* barium vanadium oxide (BaV<sub>7</sub>O<sub>9</sub>) (#123): r2SCAN+U elastic constant (C11) 380 GPa, elastic constant (C12) 58.4 GPa, elastic constant (C13) 81.2 GPa, elastic constant (C33) 295 GPa, elastic constant (C44) 91.0 GPa, elastic constant (C66) 98.1 GPa
* molybdenum: DFT-r2SCAN elastic constant (C11) 495 GPa, elastic constant (C12) 163 GPa, elastic constant (C44) 106 GPa [experiment: C11 = 460 GPa (single crystal, 293 K, ultrasonic), C12 = 176 GPa (bcc, single crystal, 298 K), C44 = 109.2 GPa (bcc, 298 K)]
* Y11Ta5O28 (Pm): DFT-r2SCAN elastic constant (C11) 264 GPa, elastic constant (C12) 125 GPa, elastic constant (C13) 101 GPa, elastic constant (C22) 315 GPa, elastic constant (C23) 115 GPa, elastic constant (C33) 321 GPa
* SrPdAl6 (P4/mmm): DFT-r2SCAN elastic constant (C11) 150 GPa, elastic constant (C12) 23.3 GPa, elastic constant (C13) 54.6 GPa, elastic constant (C33) 139 GPa, elastic constant (C44) 47.8 GPa, elastic constant (C66) 37.1 GPa
* C<sub>6</sub>H<sub>12</sub>Ga<sub>4</sub>O<sub>18</sub>P<sub>6</sub> (#2): r2SCAN+rVV10 elastic constant (C45) 6.0 GPa, elastic constant (C46) 2.9 GPa, elastic constant (C56) -5.3 GPa
* MoO2(TeO3) (P21/c): r2SCAN+rVV10 elastic constant (C11) 93.5 GPa, elastic constant (C12) 30.3 GPa, elastic constant (C13) 27.9 GPa, elastic constant (C22) 69.0 GPa, elastic constant (C23) 24.1 GPa, elastic constant (C33) 56.1 GPa
* CrB-type nickel monoboride: DFT-r2SCAN elastic constant (C11) 352 GPa, elastic constant (C12) 212 GPa, elastic constant (C13) 217 GPa, elastic constant (C22) 522 GPa, elastic constant (C23) 176 GPa, elastic constant (C33) 438 GPa
* ZrCoNiSn intermetallic (#216): DFT-r2SCAN elastic constant (C11) 219 GPa, elastic constant (C12) 117 GPa, elastic constant (C44) 85.3 GPa
* K<sub>3</sub>GdB<sub>6</sub>H<sub>24</sub> (#14): DFT-r2SCAN elastic constant (C46) 0.4 GPa
* MnCoTeO<sub>6</sub> (#102): r2SCAN+U elastic constant (C11) 264 GPa, elastic constant (C12) 174 GPa, elastic constant (C13) 142 GPa, elastic constant (C33) 401 GPa, elastic constant (C44) 106 GPa, elastic constant (C66) 190 GPa
* C<sub>6</sub>H<sub>6</sub>CaCl<sub>2</sub>N<sub>2</sub>O (#7): r2SCAN+rVV10 elastic constant (C11) 26.3 GPa, elastic constant (C12) 10.2 GPa, elastic constant (C13) 6.8 GPa, elastic constant (C22) 34.7 GPa, elastic constant (C23) 15.2 GPa, elastic constant (C33) 22.2 GPa
* SrAgZn2 (Pmn21): DFT-r2SCAN elastic constant (C44) 19.3 GPa, elastic constant (C55) 22.1 GPa, elastic constant (C66) 19.2 GPa
* Ti<sub>3</sub>Ga<sub>3</sub>Al<sub>2</sub> intermetallic (#47): DFT-r2SCAN elastic constant (C44) 94.8 GPa, elastic constant (C55) 84.3 GPa, elastic constant (C66) 98.7 GPa
* Mn2Fe (Cm): DFT-r2SCAN elastic constant (C44) 125 GPa, elastic constant (C55) 78.4 GPa, elastic constant (C66) 111 GPa, elastic constant (C15) -13.2 GPa, elastic constant (C25) 3.1 GPa, elastic constant (C35) 9.3 GPa
* vanadium silicide (V<sub>5</sub>Si) (#65): DFT-r2SCAN elastic constant (C11) 338 GPa, elastic constant (C12) 143 GPa, elastic constant (C13) 127 GPa, elastic constant (C22) 298 GPa, elastic constant (C23) 152 GPa, elastic constant (C33) 329 GPa
* Cu3P2S8 (P-3m1): r2SCAN+rVV10 elastic constant (C11) 37.4 GPa, elastic constant (C12) 13.8 GPa, elastic constant (C13) 10.7 GPa, elastic constant (C33) 45.7 GPa, elastic constant (C44) 15.3 GPa, elastic constant (C14) 3.4 GPa